molybdenum monoarsenide (space group I41md), using the NbAs cell parameters by MACE-MPA-0 (machine-learned potential) => B_0 80 GPa
Sn3Ge3As8 (space group R-3m) by r2SCAN+D3(BJ)-ATM => B_0 64 GPa
Ag2In2SeS3 (space group C2) by PET-MAD-S 1.6 (machine-learned potential) => B_0 50 GPa
HfZrGe2O8 (space group Pmmm) by MACE-MPA-0 (machine-learned potential) => B_0 189 GPa